{"formula": "bare Mo(110)", "case": "surface Mo atom (bonded to H and 10 Mo, and to C and Si of the adsorbate; 0.1 Å above the adsorbate-free surface's top heavy atom; one of 2 alike) beside the adsorbed product of the step SiHMe3 → SiMe3* + H*, coverage 0.89 per nm²", "xc": "r2SCAN on r2SCAN+rVV10 geometries", "remark": "the product may have lower forms", "Bader charge on Mo in the ground state [e]": 0.12, "atoms-in-molecules (AIM) charge on Mo with the core vacancy present and its charge counted [e]": -0.32}